DFT results

When a (100) slab of Ta2N (tantalum heminitride) (space group P4_2/mnm, No. 136) is calculated with r²SCAN (remark: perhaps lowered by a distortion), the surface energy per unit area is 2.43 J/m2. When SmOF (samarium oxide fluoride) (space group R-3m, No. 166) is calculated with G0W0@r²SCAN (remark: 4f levels left out), the smallest direct energy gap from single-shot GW with r²SCAN orbitals and eigenvalues is 7.20 eV and the offset of the smallest direct gap above the band gap in G0W0 starting from r2SCAN is 0.00 eV. When Au incorporated on the Cu sublattice in Cu2GeTeS2 (space group Imm2, No. 44) is calculated with the study of a defect (r²SCAN, against HSE06's band edges), the mid-gap defect formation energy in the most favourable chemical-potential limit is 0.74 eV. When YMg4Pd (space group Pmma, No. 51) is calculated with r²SCAN+rVV10, the ΔHf is -0.33 eV/atom. We ran r²SCAN+rVV10 on Mg2In6Sn (space group Fmmm) and found that its atomic volume is 24.4 A^3/atom. We ran r²SCAN+rVV10 on the Zn2Sn2SbAs3 (201) surface (space group C2, No. 5) and found that its surface energy per unit area is 0.77 J/m2. When HgZnO2 (space group R-3m, No. 166) is calculated with r²SCANh, the calculated bandgap is 2.01 eV. We ran HSEsol on CuTi16Sn3O40 (space group P1, No. 1) (remark: the magnetic order is undecided) and found that its largest local moment is 1.12 μB and its μ_0M_s is 0.06 T. When the α-strontium metasilicate (10-1) surface (atoms: as cut) is calculated with r²SCAN+rVV10, the semilocal ionisation potential IP = E_vac − EV is 7.63 eV and the semi-local DFT electron affinity (EA) is 2.38 eV. When interstitial O in Ba2Y2O5 (space group C2/m) is calculated with the study of a defect (r²SCAN, against HSE06's band edges), the mid-gap defect formation energy in the most favourable chemical-potential limit is 0.83 eV and the interstitial E_f at EF = Eg/2 (elemental chemical potential) is -0.27 eV. When Cu16CdSnB14Se32 (space group I-4, No. 82) (no spin) is calculated with r²SCANh, the calculated bandgap is 1.61 eV. We ran r²SCAN+rVV10 on Mg5Ta3N8 (space group R-3m, No. 166) and found that its total magnetic moment per atom is 0.00 μB/atom.